First-principles data

compound	symmetry	system	method	remark	substitution energy E_sub [eV]
Si3Se2O4	C2	Sb substituting for Si (4-fold site), 1 in 9	DFT (PBE)	-	2.7
MoZrS4	P-6m2	Bi substituting for S (next to 3 Mo), 1 in 16	PET-OMat-S (machine-learned potential)	doubtful: it includes the strain energy of another functional's geometry	1.6
glaserite-type K3NaCr2O8	-	Rb substituting for K (14-fold site), 1 in 6	DFT (PBE)	-	0.1
SrPdPtAs2	Cmme	Ag substituting for Pt, 1 in 6	DFT (PBEsol)	-	1.1
manganese	#225	substitutional nickel atom (Ni_Mn), 1 out of 27	PET-OMat-S (machine-learned potential)	-	0.0
TaWS4	P-6m2	Sb substituting for W, 1 in 4	PBE+D3(BJ)	-	4.5
Sc₂InGaO₆	#146	indium-site germanium (Ge_In), 1 out of 4	MACE-MPA-0 (machine-learned potential)	-	0.4
GeC₇	#215	germanium-site tin (Sn_Ge), 1 out of 8	r2SCAN+rVV10	doubtful: it includes the strain energy of another functional's geometry	5.2
strontium hydride bromide	#129	bromine-site chlorine (Cl_Br), 1 out of 16	r2SCAN+rVV10	-	-0.4
zincblende scandium nitride	#216	scandium-site lead (Pb_Sc), 1 out of 16	DFT (PBEsol)	-	5.5
In₂GaN₂As	#5	nitrogen-site selenium (Se_N) (next to 2 Ga and 2 In), 1 out of 10	DFT (PBEsol)	-	-1.0
InAlGa₂Sb₄	#25	aluminum-site silicon (Si_Al), 1 out of 4	PET-OMat-S (machine-learned potential)	-	1.0
Sc₃InGa₂N₆	#156	nitrogen-site sulfur (S_N) (site 5 of 6), 1 out of 24	r2SCAN meta-GGA	-	1.9
Ta₂W₃CN₄	#187	carbon-site phosphorus (P_C), 1 out of 4	DFT (PBEsol)	-	1.2
HfZrN₂	#187	zirconium-site vanadium, 1 out of 9	vdW-DF-C09	doubtful: it includes the strain energy of another functional's geometry	2.2
CdZnTe₂	#156	zinc-site lithium (Li_Zn), 1 out of 9	DFT (PBEsol)	doubtful: it includes the strain energy of another functional's geometry	-0.4
Sn₃GeO₈	#47	oxygen-site fluorine (F_O) (site 1 of 4), 1 out of 16	SevenNet-l3i5 (machine-learned potential)	-	-0.3
W2MoS4Se2	-	P substituting for Se (next to 2 Mo and 1 W) in a sheet, 1 in 6	MACE-MPA-0 (machine-learned potential)	-	1.0
Cd4Hg2SSe5	P3m1	Cl substituting for Se (site 5 of 5), 1 in 15	PET-OMat-S (machine-learned potential)	-	-0.6
trigonal Se	P3221	Sb substituting for Se, 1 in 27	PET-OMat-S (machine-learned potential)	doubtful: it includes the strain energy of another functional's geometry	-0.3
ZrTiCu₂	#8	copper-site cobalt (Co_Cu) (site 1 of 3), 1 out of 12	PET-OMat-S (machine-learned potential)	-	-0.4
MgZn5O6	P31m	F substituting for O (site 2 of 3), 1 in 18	DFT (PBEsol)	-	0.2
NbCoTe₂	-	cobalt-site nickel (Ni_Co) in a sheet, 1 out of 8	DFT (PBEsol)	-	-0.3
Sc₂InN₃	#164	scandium-site cadmium (Cd_Sc) (site 1 of 2), 1 out of 12	DFT (PBE)	doubtful	6.0